Calculated properties

With HSE06 with spin–orbit coupling, we obtain for electron transport in ZnHg2Se3 (Cc, no. 9) a thermopower at 900 K for a doping level of 1e+18 cm⁻³ of -231 μV K⁻¹ and a thermopower at 900 K for a doping level of 1e+19 cm⁻³ of -126 μV K⁻¹.
Calculations on Ta2SrN4 (Cmcm, no. 63) with r2SCAN with spin–orbit coupling (remark: The undoped crystal's own electrons and holes change the coefficient by 10 μV/K or more up to 10¹⁸ per cm³ at 600 K and up to 10¹⁹ at 900 K, and the second set's often at heavier doping and lower temperature too. Those values, of which some even have their sign reversed, hang on the gap, and on giving electrons and holes the same relaxation time. r2SCAN usually makes a gap too narrow. HSE06 gives these bands a gap of 1.15 eV) yield a Seebeck coefficient at zero doping and T = 300 K of -345 μV K⁻¹, a Seebeck coefficient at zero doping and T = 600 K of -238 μV K⁻¹ and a Seebeck coefficient at zero doping and T = 900 K of -194 μV K⁻¹.
Calculations on BiAl2P (I-42d, no. 122) with r2SCAN+rVV10 yield an average on-site IFC (Al) of 144 N/m, an average on-site IFC (Bi) of 144 N/m and an average on-site IFC (P) of 175 N/m.
Calculations on PdRb2P2 (Cmcm, no. 63) with r2SCAN+rVV10 yield an average on-site IFC (Rb) of 30 N/m, an average on-site IFC (Pd) of 140 N/m and an average on-site IFC (P) of 138 N/m.
Calculations on chalcopyrite AlInAs2 with r2SCAN and r2SCAN+rVV10 (remark: signs depend on the cell's orientation) yield a lattice-mediated part of the Pockels coefficient r63 of 0.39 pm/V and a lattice-mediated part of the Pockels coefficient r41 of 0.70 pm/V.
Calculations on p-type transport in PbAs2O6 (P-31m, no. 162) with HSE06 with spin–orbit coupling yield a thermopower at room temperature for a doping level of 1e+18 cm⁻³ of 496 μV K⁻¹, a thermopower at room temperature for a doping level of 1e+19 cm⁻³ of 300 μV K⁻¹, a thermopower at room temperature for a doping level of 1e+20 cm⁻³ of 126 μV K⁻¹ and a thermopower at room temperature for a doping level of 1e+21 cm⁻³ of 41 μV K⁻¹.
Calculations on electrons in SrZnAs2O7 (P21/c) with HSE06 with spin–orbit coupling yield a maximum PF/τ at room temperature of 2.7 ×10¹⁰ W/(m K² s), a maximum PF/τ at 600 K of 7.7 ×10¹⁰ W/(m K² s) and a maximum PF/τ at 900 K of 14 ×10¹⁰ W/(m K² s).
With r2SCAN meta-GGA, we obtain for the Zr 3d core level of Hf3ZrO8 (I-42m) (reference: zirconium, in space group 194) a core-electron binding energy (CEBE) measured from the VB top of 179.51 eV, a chemical shift of the core level of 0.71 eV, an initial-state contribution to the core-level shift of -1.38 eV and a screening correction to the initial-state core-level shift of 2.09 eV.
Calculations on Zr2La2O5Se2 (I4/mmm, no. 139) (at 300 K) with r2SCAN meta-GGA yield a median mean free path (MFP) of heat-conducting phonons of 41 nm, a median group speed of heat-conducting phonon modes of 2.7 km s⁻¹ and a τ_median of heat-conducting phonons of 12 ps.
Calculations on electron transport in Th2N2S (P-3m1, no. 164) with HSE06 with spin–orbit coupling yield a largest ratio of power factor to scattering time at room temperature with a thermopower of at least 100 μV/K in magnitude of 3.3 ×10¹⁰ W/(m K² s) and a largest ratio of power factor to scattering time at 600 K with a thermopower of at least 100 μV/K in magnitude of 20 ×10¹⁰ W/(m K² s).
Calculations on PZT 50/50 (Pb2ZrTiO6) (P4mm, no. 99) with r2SCAN meta-GGA (remark: has imaginary modes) yield a min. phonon freq. (imag. as negative) of -19 1/cm, a maximum phonon frequency of 830 1/cm and a frequency of the highest longitudinal optical (LO) mode at the Γ point of 830 1/cm.
With r2SCAN meta-GGA, we obtain for AuLaOS (Cmme, no. 67) a V/N of 19.5 Å3/atom.